First-principles data

crystal & symmetry & case & method & remark & result \\
\hline
Li$_4$Ta$_3$NbO$_{12}$ & R3 & O monovacancy, at (0.05, 0.34, 0.61) on the 9b Wyckoff position & DD-RSH-CAM & further charges may be stable & E$_{CBM}$ - E(+/0) 1.33 eV \\
foordite SnNb$_2$O$_6$ & - & F incorporated on the O sublattice, Wyckoff position 8f (0.14, 0.46, 0.93) & r²SCAN with HSE06 band edges & further charges may be stable & E$_{CBM}$ - E(+/0) 0.40 eV \\
SrVO$_2$(SeO$_3$)F & Pbca & Ni incorporated on the vanadium sublattice & r²SCAN with HSE06 band edges & further charges may be stable & E$_{CBM}$ - E(2-/3-) 0.41 eV \\
Hf$_3$O$_3$N$_2$ & Cmcm & O monovacancy, Wyckoff position 8f (0, 0.04, 0.12) & r²SCAN with HSE06 band edges & further charges may be stable & E$_{CBM}$ - E(-/2-) 0.13 eV \\
ordered W$_{0.875}$Mo$_{0.125}$Se$_2$ & P-6m2 & Mo monovacancy & HSE06 & - & E$_{CBM}$ - E(-/2-) 0.39 eV \\
PbTi$_3$O$_7$ & P2$_1$/m & H interstitial & DD-RSH-CAM & - & E$_{CBM}$ - E(+/0) 0.59 eV; E$_{CBM}$ - E(0/-) 0.48 eV \\
alpha-CaSiN$_2$ & - & Ni incorporated on the Ca sublattice, 8c (0.24, 0.51, 0.57) & r²SCAN with HSE06 band edges & further charges may be stable & E$_{CBM}$ - E(2-/4-) 0.09 eV \\
IrV$_3$O$_9$ & C2/c & F incorporated on the O sublattice, Wyckoff position 8f (0.1, 0.39, 0.91) & HSE06 & further charges may be stable & E$_{CBM}$ - E(+/0) 1.17 eV \\
AgTaO$_3$ & R-3c & vanadium incorporated on the Ta sublattice & r²SCAN with HSE06 band edges & further charges may be stable & E$_{CBM}$ - E(2-/3-) 0.34 eV \\
SrNb$_2$O$_4$ & Pbcm & O monovacancy, Wyck. 4d, x/a = 0.49, y/b = 0.65, z/c = 0.25 & r²SCAN with HSE06 band edges & further charges may be stable & E$_{CBM}$ - E(0/-) 0.42 eV \\
LiTlNd$_2$Mo$_4$O$_{16}$ & C2/c & H interstitial & r²SCAN with HSE06 band edges & 4f levels left out & E$_{CBM}$ - E(0/-) 0.40 eV \\
NbO(AsO$_4$) & P4/n & F incorporated on the O sublattice, 2c (0.25, 0.25, 0.73) & r²SCAN with HSE06 band edges & further charges may be stable & E$_{CBM}$ - E(+/0) 0.74 eV \\
litharge (PbO) & - & vanadium incorporated on the Pb sublattice & r²SCAN+rVV10 with HSE06 band edges & further charges may be stable & E$_{CBM}$ - E(+/0) 0.10 eV \\
monoclinic ZrO2 & P21/c & Cl on O's site next to Si on Zr's site & HSE06 & - & E$_{CBM}$ - E(+/-) 0.39 eV \\